## MgFeVO4 in Imma
HSE06 results
calculated minimum vertical gap between the valence and conduction bands: 1.52 eV
density: 4.38 g/cm^3
ΔE vs. competing phases: 81 meV per atom

## V3Ni2Si in Fd-3m
GGA-PBEsol results
modulus of rigidity: 47 GPa
E-modulus: 132 GPa